Computed values

Within r2SCAN on r2SCAN+rVV10 geometries, an N atom (in C9H24HfN3; bonded to 2 C and Hf, and to Al of the surface; one of 2 alike) of the adsorbed product of the step Hf(NEtMe)4 → Hf(NEtMe)3* + NEtMe* on clean α-Al₂O₃(0001) slab (θ = 0.73 nm⁻²) (remark: the product may have lower forms) is found to have a Bader charge on N in the ground state of -1.45 e, a Bader charge on core-ionised N, counting the hole's positive charge of -1.29 e and a core-hole-induced increase in the adsorbate's Bader electron count (overestimates CT) of 0.18. Within r2SCAN, the N self-interstitial (Nᵢ) in wurtzite GaN (charge -1, atom: N with 1 N at 1.45 Å and 2 Ga at 1.82 Å, bonded to the defect's own N) is found to have a ground-state Bader charge of N of -1.12 e and a shift in the QTAIM atomic charge of N from its value in the defect-free crystal of 0.49 e. An N atom (in C6H17HfN2O; bonded to 2 C and Hf; one of 2 alike) of the adsorbed product of the step O-Hf(NEtMe)3* + H2O → O-Hf(NEtMe)2(OH)* + HNEtMe (earlier: Hf(NEtMe)4 binds at O-H and loses NEtMe as HNEtMe) on monoclinic HfO₂(001) hydroxylated to 7.6 bridged OH groups/nm² (θ = 0.95 nm⁻²) was studied in r2SCAN on r2SCAN+rVV10 geometries (remark: the product may have lower forms), where its Bader charge on N in the ground state equals -1.29 e, its Bader charge on core-ionised N, counting the hole's positive charge equals -1.21 e, its core-hole-induced increase in the adsorbate's Bader electron count (overestimates CT) equals 0.16 and its difference between the highest and lowest initial-state N 1s shifts of like atoms equals 0.19 eV. Within r2SCAN on r2SCAN+rVV10 geometries, an N atom (in CH3N; bonded to C, and to 3 Mo of the surface) of the adsorbed product of the step NMe2* → NMe* + CH3* (earlier: NMe2 is adsorbed alone) on bare (110)-oriented molybdenum surface (θ = 0.89 nm⁻²) (remark: the product may have lower forms) is found to have a Bader charge on N in the ground state of -1.33 e, a Bader charge on core-ionised N, counting the hole's positive charge of -1.25 e and a core-hole-induced increase in the adsorbate's Bader electron count (overestimates CT) of 0.76. Brittle cleavage on a (0001) plane containing an interstitial nitrogen layer in Ru (space group P6₃/mmc, #194) (N coverage 3.95 atoms nm⁻² or 1 per 4 primitive 1×1 cells of the plane, no net cell charge, cut through a 2.13 Å interlayer gap, N embedded in the bulk before separation) was studied in r2SCAN, where its Bader charge on N equals -1.16 e, its minimum N-Ru distance equals 2.026 angstrom and its sheet-normal dilatation equals 0.14 angstrom. Within r2SCAN on r2SCAN+rVV10 geometries, an N atom (in C6H18N3Ti; bonded to 2 C and Ti, and to Zn of the surface; one of 2 alike) of reacted Ti(NMe2)4 (split into C6H18N3Ti (on O and Zn) and C2H6N (on Ga)) on clean surface of InGaZnO₄ in the amorphous phase (θ = 0.86 nm⁻²) (remark: one small patch, and a learned potential made the glass; other products may be lower) is found to have a Bader charge on N in the ground state of -1.28 e, a Bader charge on core-ionised N, counting the hole's positive charge of -1.20 e, a core-hole-induced increase in the adsorbate's Bader electron count (overestimates CT) of 0.25 and a difference between the highest and lowest initial-state N 1s shifts of like atoms of 0.21 eV. Within r2SCAN on r2SCAN+rVV10 geometries, an N atom (in C6H18HfN3; bonded to 2 C and Hf; accepting an H bond from O; one of 3 alike) of the adsorbed product of the step O-H* + Hf(NMe2)4 → O-Hf(NMe2)3* + HNMe2 on hydroxyl-covered hexagonal La₂O₃(0001) bearing 10.0 OH groups per square nanometer (θ = 0.83 nm⁻²) (remark: one of several forms of this termination; the surface is metastable, as it has a lower form; the product may have lower forms) is found to have a Bader charge on N in the ground state of -1.30 e and a difference between the highest and lowest initial-state N 1s shifts of like atoms of 0.28 eV. A N–N defect pair (Nᵢ–Nᵢ) in w-AlN (defect charge of 0) was studied in r2SCAN, where its Bader charge of one N atom 2.4 Å from the defect center (lower value of the 2 types at that distance) equals -2.36 e, its Bader charge of one N atom 2.4 Å from the defect center (higher value of the 2 types at that distance) equals -2.15 e, its Al Bader charge (one atom, 2.4 Å from the defect center) equals 2.40 e, its N Bader charge (one atom, 2.6 Å from the defect center) equals -2.35 e, its 2-atom average of the Al net atomic charge (Bader) at 2.8 Å from the defect center equals 2.41 e and its N Bader charge (one atom, 2.9 Å from the defect center) equals -2.39 e. An oxygen divacancy (V_O–V_O) in Si₂N₂O (space group Cmc2₁, #36) (defect charge of -2) was studied in r2SCAN (remark: the vacancy's electrons may be shared out unevenly), where its N Bader charge (one atom, 2.6 Å from the defect center) equals -2.32 e, its N Bader charge (one atom, 2.7 Å from the defect center) equals -2.32 e, its 2-atom average of the N net atomic charge (Bader) at 3.1 Å from the defect center equals -2.30 e, its 2-atom average of the N net atomic charge (Bader) at 3.5 Å from the defect center equals -2.29 e, its 2-atom average of the N net atomic charge (Bader) at 3.7 Å from the defect center equals -2.30 e and its Si Bader charge (one atom, 3.8 Å from the defect center) equals 3.12 e. Within r2SCAN, nitrogen replacing tellurium at the intrinsic stacking fault on the (111) plane in CdTe (space group F4̄3m, #216) (defect charge of -1) is found to have a Bader charge of N at the site nearest the fault plane of -1.33 e, a distance between nitrogen and its closest atom, for N on the site nearest the fault plane of 2.193 angstrom, a net atomic charge of N from Bader analysis, far from the fault of -1.32 e and a N nearest-neighbour distance far from the fault plane of 2.192 angstrom. An N atom (bonded to 2 C and In; one of 6 alike) of gaseous tris(N,N'-diisopropylformamidinato)indium (In(iPr-fmd)3) (free molecule) was studied in r2SCAN on r2SCAN+rVV10 geometries, where its Bader charge on N in the ground state equals -1.36 e, its Bader charge on core-ionised N, counting the hole's positive charge equals -1.23 e and its difference between the highest and lowest initial-state N 1s shifts of like atoms equals 0.08 eV. An N atom (bonded to 2 C and Hf, and to Ti of the surface; N-C 1.47 Å, N-Hf 2.16 Å, N-surface Ti 2.29 Å) of intact adsorbed HfCp(NMe2)3 on bare, unpassivated (100) TiN (θ = 0.86 nm⁻²) was studied in r2SCAN on r2SCAN+rVV10 geometries, where its Bader charge on N in the ground state equals -1.28 e.